Calculations on the (112̄0) face of trigonal Al₃PtIr in P3m1, #156 (8.4 Å film) with LDA yield an electronic DOS in a window of about ±0.2 eV centered on the Fermi energy of 0.476 states/eV per atom.

Measurements on GaN (wurtzite, P63mc) find a bulk modulus of 195 GPa. Calculations on zinc-blende GaN in F-43m with PBE yield a B_0 of 171 GPa.

Calculations on N substituting for O (site 3 of 4) in CuGaW2O8 in P2 (12.5% N) with mBJ yield a computed max. energy gap near E_F of 2.053 eV and a computed HOMO-LUMO gap of 2.053 eV.

Calculations on a neutral vacancy on the boron sublattice (site 2 of 2) in orthorhombic MoVB₄ in Pmmm, #47 (24-atom cell, from the pure elements) with PET-OMat-S (machine-learned potential) yield a formation energy E_f of -0.06 eV.